Q: What does LAK on r²SCAN geometries give for an O atom (neighbours Zn at 1.91 Å (which has 4 O), Zn at 1.96 Å (4 O), In at 2.03 Å (2 O); 3.4 Å from the defect) at an O vacancy holding one H (charge 0; as H on metal; the missing O was bonded to 1 In and 2 Zn; nearest metals Zn at 1.8 Å, Zn at 1.9 Å, In at 2.5 Å, Zn at 2.8 Å and In at 3.0 Å) in In-Ga-Zn oxide (amorphous, 1:1:4 metal atomic ratio) (remark: not checked against measurements; a learned potential made the glass; this form is never the stable one in HSE06)?
A: The A_iso(¹⁷O) is -41.7 MHz, the smallest-magnitude principal value of the ¹⁷O hyperfine tensor is -23.4 MHz, the ¹⁷O HFC tensor principal value of intermediate magnitude is -23.6 MHz and the ¹⁷O HFC tensor principal value of greatest magnitude is -78.2 MHz.

Task: estimate the DD-r²SCAN result for N incorporated on the O sublattice in cuprite (Cu2O) (net magnetization 1 μB (q = 0), 0 μB (q = -1)).
Answer: (0/-) charge transition level above the VBM 0.74 eV and (0/-) charge transition level below the CBM 1.41 eV

Task: estimate the r2SCAN meta-GGA result for an O atom (bonded to 3 Ga; 2.05 Å from the defect) at interstitial H (charge +1; as a hydroxyl; nearest metals Ga at 2.5 Å, In at 2.6 Å, Ga at 2.7 Å, Ga at 2.8 Å and In at 3.2 Å) in indium gallium oxide (amorphous, 1 In per 2 Ga) (remark: not checked against measurements; a learned potential made the glass; without the cell's charged background, about 0.2 eV higher per unit of positive charge; with the core hole its sign may differ).
Answer: O 1s XPS binding energy shift (initial-state approximation) referenced to the mean of all O sites in the defect-free film 0.53 eV and initial-state contribution to the O 1s binding energy shift, referenced to the same atom with no defect present 0.33 eV

Task: estimate the HSE06 hybrid DFT result for a defect pair of Mn incorporated on the Ga sublattice and F incorporated on the N sublattice in wurtzite GaN (charge +2, spin 2, about Cs symmetry, nucleus: Ga with 4 N at 1.94 to 1.97 Å, 3.3 Å from the atom with the most spin) (remark: the isotropic part lacks core polarization).
Answer: smallest-magnitude principal value of the ⁶⁹Ga hyperfine tensor 15.6 MHz, ⁶⁹Ga principal hyperfine coupling constant (second largest in magnitude) 15.7 MHz and gallium-69 hyperfine parameter along the principal axis of strongest coupling 18.6 MHz

Q: What does HSE06 hybrid DFT give for a Fe interstitial defect in rhombohedral LaAlO3 (in the lowest-energy configuration along its migration path) (remark: rough, as the host's stress is far from linear; a rival form or path lies close; not checked against measurements)?
A: The relaxation volume in charge state +3 with the Fermi level at the valence band maximum is 20.1 Å³ and the relaxation volume ΔV_rel of the +3 charge state, Fermi energy at the conduction band edge is 15.7 Å³.

Task: estimate the r²SCAN ΔSCF on r²SCAN+rVV10 geometries result for a C atom (bonded to 3 H and O; one of 4 alike) of intact adsorbed Ti(OMe)4 on clean Cu(111) surface (adsorption density 1.14 nm⁻²) (remark: not checked against measurements; the hole is probably overscreened in this small cell; a charge-transfer final state, so the main line may lie higher).
Answer: core-level C 1s binding-energy shift (relative to C bonded to 3 H and O in gaseous Ti(OMe)4, after adding the adsorbate-free surface's work function) -0.19 eV and final-state (screening) part of the C 1s shift (relative to C bonded to 3 H and O in gaseous Ti(OMe)4, after adding the adsorbate-free surface's work function) -1.53 eV

Q: What does rev-vdW-DF2 give for Al(CH3)3 adsorbed on Rh(111) precovered with 1.3 hfac per nm² (1.57 nm² cell, hfac: hexafluoroacetylacetonate) (remark: an adsorbed state may be short-lived)?
A: The d(Al_ads–Rh_surf), shortest is 2.47 Å, the d(C_ads–Rh_surf), shortest is 2.15 Å and the largest Al-C bond length inside the adsorbate is 2.34 Å.

Task: estimate the CCSD(T)//ωB97X-D3(BJ) result for the gas-phase oxidative addition IrCl(CO)3 + SiH2Cl2 → Ir(SiH2Cl)Cl2(CO)3 (remark: the same calculation in ωB97M-V missed its lab check on transition metals' reaction enthalpies).
Answer: Δ_rH(298 K) 14.3 kJ/mol

Task: estimate the rev-vdW-DF2 result for the reaction Ta(HN(CH3)2)(N(CH3)2)4(NH)* → Ta(N(CH3)2)4(NH)* + HN(CH3)2* on N-terminated ε-TaN(10-11).
Answer: TS Ta···N distance (bond cleavage) 3.30 Å, ν_imag of the transition state (magnitude, slab frozen) 62 1/cm, net Bader charge on the adsorbate in the activated complex -0.63 e and ZPE correction to the forward barrier -0.05 eV

Task: estimate the r²SCAN+rVV10 result for the ligand transfer F* + SiI(CH3)3 → I* + SiF(CH3)3, which hands I to a top Li atom (originally bonded to 5 F) on LiF surface with (100) orientation (1.18 nm^2 surface supercell) (remark: this method missed its lab check on barriers; the product has a lower form).
Answer: maximum energy climb along the path through desorption, from any state to a later one 1.59 eV

Q: What does HSE06 hybrid DFT give for Zn incorporated on the Y sublattice in C-type Y2O3 (charge +1, spin 1, on the Y site with 6 O at a mean 2.28 Å, about C2 symmetry, nucleus: Y with 6 O at 2.24 to 2.33 Å, 2.26 Å from the atom with the most spin, mean of 2 alike) (remark: a lower, rearranged state exists)?
A: The atomic spin population (Voronoi partitioning) is -0.012 electrons, the spin-up minus spin-down s occupation in the atom's PAW sphere is -0.002 electrons, the net p-electron spin within the atom's projector augmented-wave sphere is -0.007 electrons and the d-orbital spin population in the atom's PAW sphere is -0.014 electrons.

Task: estimate the r2SCAN meta-GGA result for a regular Ga-O bond near the interface of Al2O3 on GaN(0001) (0.1 Å into the amorphous Al2O3 from interface 1, the Ga face, (0001), of GaN against Al2O3, total charge 0, reaction: among the atoms of Ga-O + HF, a step that breaks Ga-O, Al-F, O-H and Al-F and forms Ga-F, O-H, O-Al and O-Al) (remark: one path at one site in one model; a more direct path may be much lower; not checked against measurements).
Answer: apparent activation energy relative to the separated neutral site and gas-phase HF 0.94 eV

Q: What does HSE06 on r²SCAN geometries give for a Ga atom (bonded to 4 O; 3.39 Å from the defect) at interstitial H (charge -1; as a hydroxyl; nearest metals Zn at 2.4 Å, In at 2.7 Å, In at 2.8 Å, In at 2.8 Å and Ga at 3.4 Å) in In-Ga-Zn oxide (amorphous, 4:2:3 metal atomic ratio) (remark: such values missed their lab check; a learned potential made the glass; it may ionize in a larger cell; metals trap two of the electrons, and in HSE06 such forms are almost never as stable as charge +1; includes a lasting rearrangement of the glass)?
A: The C_Q(⁷¹Ga) is -14.8 MHz.

Task: estimate the r²SCAN+rVV10 result for HBr on Si(111) terminated by one F atom per surface Si atom (molecular adsorption, coverage 0.87 nm⁻²) (remark: an idealized termination).
Answer: min. nonbonded d(Br···F), Br in adsorbate, F in surface 3.22 Å and largest change in Br-H bond length on adsorption 0.001 Å

Q: What does LAK on r²SCAN geometries give for W-doped Zn2SnO4 (P4122), 25% W_Sn, 3.1×10²¹ cm⁻³ (without spin-orbit coupling, periodic arrangement of neutral dopant atoms, undoped bulk r2SCAN cell dimensions) (remark: not checked against measurements; dopant states pin the Fermi level, so the carrier count is an estimate)?
A: The average majority-spin W d-level energy in the conduction band above the valence-band edge is 3.75 eV, the lower band edge of the majority-channel W d resonance in the conduction band with respect to the VBM is 3.49 eV, the majority-spin W d band top in the conduction band, referenced to the valence band maximum is 3.99 eV, the electron filling of the spin-majority W d-derived level in the conduction band is 0.0 % and the share on W of the majority-spin W d level in the conduction band is 72 %.

Task: estimate the HSE06 on r²SCAN geometries result for an O atom (bonded to 4 Zn; 3.06 Å from the defect) at an O vacancy holding one H (charge +1; as H on metal; the missing O was bonded to 1 In and 3 Zn; nearest metals Zn at 1.9 Å, Zn at 1.9 Å, In at 2.4 Å, Zn at 2.8 Å and In at 3.0 Å) in indium zinc oxide (amorphous, 1 In per 2 Zn) (remark: such values missed their lab check; a learned potential made the glass; includes a lasting rearrangement of the glass).
Answer: ¹⁷O quadrupolar coupling constant C_Q 1.76 MHz

Task: estimate the ωB97M-V//r²SCAN+rVV10 result for BCl3 adsorbed on InP(100)-(2×2), ending in P dimers with one H each (coverage 0.72 per nm², intact) (remark: not checked against measurements).
Answer: energy of adsorption, negative when adsorption is favorable -1.19 eV

Q: What does transition-state theory with Eckart tunneling on PW6B95-D3(BJ)//ωB97X-D3(BJ) give for the gas-phase ligand exchange Ni(CH2CHCH2)Cp + SiH(CH3)3 → NiHCp + Si(CH2CHCH2)(CH3)3 (remark: not checked against measurements; part of the path wasn't followed, so the barrier may be higher; needs a change of spin, so may be far slower)?
A: The log10 of the high-pressure rate constant k_∞ (cm³ molecule⁻¹ s⁻¹) on the singlet potential energy surface at T = 100 °C is -31.0, the log10 of the high-pressure rate constant k_∞ (cm³ molecule⁻¹ s⁻¹) on the singlet potential energy surface at T = 200 °C is -27.6, the log10 of the high-pressure rate constant k_∞ (cm³ molecule⁻¹ s⁻¹) on the singlet potential energy surface at T = 300 °C is -25.4 and the log10 of the high-pressure rate constant k_∞ (cm³ molecule⁻¹ s⁻¹) on the singlet potential energy surface at T = 400 °C is -23.9.

Q: What does RPBE on rescaled rev-vdW-DF2 geometries give for Al in place of one N atom in the top plane of the TiN(100) surface (Al relaxes off the site) (remark: the same calculation in rev-vdW-DF2 missed its lab check on pure metals)?
A: The E_sub(Al_N), references solid Al and gaseous NH3 − 3/2 H2 is 2.32 eV.

Task: estimate the HSE06-D3//r²SCAN+rVV10 result for NMe3 adsorbed on bare monoclinic ZrO2(-111) (molecular adsorption, coverage 0.75 nm⁻²).
Answer: energy of adsorption, negative when adsorption is favorable -1.49 eV

Q: What does PBEsol on HSE06 geometries give for a defect pair of Ti incorporated on the Si sublattice and Cl incorporated on the C sublattice in 4H-SiC (space group P63mc, hexagonal) (4H polytype, charge -1, spin 1, on the quasi-cubic site of C and the quasi-cubic site of Si, about Cs symmetry, nucleus: Si with 4 C at 1.82 to 1.94 Å, 2.69 Å from the atom with the most spin, mean of 2 alike)?
A: The atomic spin population (Voronoi partitioning) is 0.049 electrons.

Task: estimate the TASK result for a regular O atom (as a self-trapping site) near the interface of amorphous HfO2 on amorphous InGaZn4O7 (z = 3.7 Å into a-HfO2 (z = 0 at interface 1), bonding neighbors: 2 Hf) (remark: one site in one model; a metastable level in HSE06; the glass itself may hold the carrier; the same calculation in HSE06 missed its lab check).
Answer: (+2/+1) charge transition level above the a-InGaZn4O7 VBM 0.03 eV and (+1/0) charge transition level above the a-InGaZn4O7 VBM 0.09 eV

Task: estimate the DFT (PBEsol) result for monoclinic (P21/c) HfO2 with S on 6.25% of the anion sites (stress-free, Hf32O60S4 cell) (remark: not checked against measurements).
Answer: energy difference from the polar Pca2_1 phase, E − E(Pca2_1) -75.0 meV per formula unit

Task: estimate the r²SCAN+rVV10//rev-vdW-DF2 result for Ru(CH2CHCHCH2)(PhEt) adsorbed on Ru(0001) precovered with 7.5 CO per nm² (1.59 nm² cell, PhEt: ethylbenzene) (remark: the same calculation in rev-vdW-DF2 missed its lab check on clean surfaces; an adsorbate's ring lies on the surface, and has nearly left its metal; an adsorbed state may be short-lived).
Answer: E_ad (negative = bound) -2.68 eV